{"compound": "(11-20)-oriented AgGaTe2 surface", "space_group": "R3m, no. 160", "system": "t_film = 6.7 Å", "method": "rMS-RPBEl", "electron affinity χ [eV]": 4.4}
{"compound": "Ag2GeS3", "space_group": "Cm, no. 8", "system": "substitutional Be on the Ge site (BeGe), substitution level 1/6", "method": "DD-r2SCANH", "remark": "doubtful", "total spin magnetic moment of the cell [μB]": 2}
{"compound": "FePt2Ni", "space_group": "P4/mmm, no. 123", "system": "substitutional vanadium on the Ni site, substitution level 1/8", "method": "r2SCAN", "remark": "doubtful", "unit-cell parameter a [Å]": 3.852, "c [Å]": 3.668, "average of the 12 shortest interatomic distances from the doping site [Å]": 2.694, "atomic volume change ΔΩ/Ω_0 [%]": 0.584}
{"compound": "(010)-oriented GaAlBAs3 surface", "space_group": "Imm2, no. 44", "system": "t_film = 11.3 Å", "method": "HSE03", "remark": "doubtful: it includes the strain energy of another functional's geometry", "surface formation energy [J/m2]": 0.7}